Q: What does DFT-r2SCAN give for the Sr-Pt-In compound SrPtIn4 [Cmcm]?
A: The lightness (L*) is 85, the CIELAB a* is 1, the CIELAB yellow-blue coordinate b* is 4 and the C* is 4.

Task: estimate the DFT-r2SCAN result for Ca3CuGa3Ge2 (calcium copper gallium germanide) [P-62m].
Answer: lightness (L*) 84, CIELAB a* -3, CIELAB yellow-blue coordinate b* 7 and C* 7

Q: What does DFT-r2SCAN give for Zr5In2Si2 (zirconium indium silicide) [Cmce]?
A: The lightness (L*) is 76, the CIELAB a* is 1, the CIELAB yellow-blue coordinate b* is 1 and the C* is 2.

Q: What does DFT-r2SCAN give for the Ba-Mg-Ag compound Ba2MgAg2 [P4/mbm]?
A: The lightness (L*) is 78, the CIELAB a* is 9, the CIELAB yellow-blue coordinate b* is 6 and the C* is 11.

Task: estimate the DFT-r2SCAN result for Au2CuGa [Amm2].
Answer: lightness (L*) 86, CIELAB a* 0.00, CIELAB yellow-blue coordinate b* 8 and C* 8

Task: estimate the DFT-r2SCAN result for YZn2Al [Cmcm].
Answer: lightness (L*) 73, CIELAB a* -3, CIELAB yellow-blue coordinate b* -5 and C* 6

Q: What does DFT-r2SCAN give for NdBe13 [Fm-3c]?
A: The lightness (L*) is 73, the CIELAB a* is 1, the CIELAB yellow-blue coordinate b* is 3 and the C* is 3.

Q: What does DFT-r2SCAN give for In14SnBi [P4/mmm]?
A: The lightness (L*) is 95, the CIELAB a* is 0.00, the CIELAB yellow-blue coordinate b* is 0.00 and the C* is 0.00.

Task: estimate the DFT-r2SCAN result for the Mg-Pd-Ag compound Mg4PdAg [F-43m].
Answer: lightness (L*) 90, CIELAB a* 0.00, CIELAB yellow-blue coordinate b* 2 and C* 2

Q: What does DFT-r2SCAN give for the Ba-Pt-Ga compound BaPtGa4 [Cmcm]?
A: The lightness (L*) is 85, the CIELAB a* is 1, the CIELAB yellow-blue coordinate b* is 4 and the C* is 4.

Task: estimate the DFT-r2SCAN result for the Ta-Mo-Zn compound Ta6Mo5Zn [Immm].
Answer: lightness (L*) 80, CIELAB a* 0.00, CIELAB yellow-blue coordinate b* 4 and C* 4

Q: What does DFT-r2SCAN give for the K-Ir-In compound KIrIn3 [Pm-3m]?
A: The lightness (L*) is 73, the CIELAB a* is -1, the CIELAB yellow-blue coordinate b* is -2 and the C* is 2.

Task: estimate the DFT-r2SCAN result for D022 Pd3In.
Answer: lightness (L*) 83, CIELAB a* -1, CIELAB yellow-blue coordinate b* 5 and C* 5

Q: What does DFT-r2SCAN give for the Ti-Mn-Fe compound Ti2MnFe [P4/mmm]?
A: The lightness (L*) is 78, the CIELAB a* is 0.00, the CIELAB yellow-blue coordinate b* is -1 and the C* is 1.

Task: estimate the DFT-r2SCAN result for La2Ni4SbP3 [P-4m2].
Answer: lightness (L*) 74, CIELAB a* -2, CIELAB yellow-blue coordinate b* 2 and C* 3

Q: What does DFT-r2SCAN give for RuSi [P21/c]?
A: The lightness (L*) is 74, the CIELAB a* is -1, the CIELAB yellow-blue coordinate b* is -4 and the C* is 4.